Simulation summary

compound	symmetry	functional	result
Rh3Pt4Cu2	C2/m, No. 12	r2SCAN+rVV10	density 16.18 g/cm³; energy above competing phases 52 meV/atom; cohesive energy 5.63 eV/atom; states at Fermi level 1.27 per eV per atom
NbO2(ClO2)	C2, No. 5	r2SCAN+rVV10	density 3.52 g/cm³; energy above competing phases 260 meV/atom; cohesive energy 4.75 eV/atom